LAK on r2SCAN geometries predicts that an O atom (bonded to 2 In and 1 Ga; to 3 In and 1 Ga without the defect; 3.80 Å from the defect) at interstitial H (charge +1; as a hydroxyl; nearest metals In at 2.5 Å, In at 2.5 Å, In at 2.6 Å, In at 3.1 Å and Ga at 3.3 Å) in a-InGaZnO (In:Ga:Zn = 3:2:1) (remark: such values missed their lab check; a learned potential made the glass) has a ¹⁷O QCC (C_Q) of 2.54 MHz.

LAK on r2SCAN geometries gives an O atom (bonded to 2 In, 1 Ga and 1 Zn at 2.00 to 2.32 Å) in a-InGaZnO (In:Ga:Zn = 1:4:1) (melt-quench model no. 7, without defects) (remark: such values missed their lab check; a learned potential made the glass; the sign means little, as η is near 1) a ¹⁷O QCC (C_Q) of -2.79 MHz.

HSE06 on r2SCAN geometries gives an O atom (bonded to 2 In and 1 Ga; 2.58 Å from the defect) at interstitial H (charge +1; as a hydroxyl; nearest metals In at 2.5 Å, Zn at 2.5 Å, Zn at 2.5 Å, Ga at 2.8 Å and Zn at 3.1 Å) in amorphous InGaZnO<sub>4</sub> (remark: such values missed their lab check; a learned potential made the glass) a ¹⁷O QCC (C_Q) of 3.71 MHz.

LAK on r2SCAN geometries predicts that an O atom (bonded to 2 In, 1 Ga and 1 Zn; to 2 In and 2 Ga without the defect; 1.62 Å from the defect) at an O vacancy (charge +2; the missing O was bonded to 1 In, 2 Ga and 1 Zn; nearest metals In at 2.0 Å, Ga at 2.0 Å, Zn at 2.2 Å, Ga at 2.4 Å and Ga at 3.4 Å) in a-InGaZnO (In:Ga:Zn = 2:3:1) (remark: such values missed their lab check; a learned potential made the glass; includes a lasting rearrangement of the glass) has a ¹⁷O QCC (C_Q) of 3.98 MHz.